- AlCdSbSe (R3m, rhombohedral), neutral Va_Se: r²SCAN+rVV10 vacancy-induced change in total magnetic moment 0.00 μ_B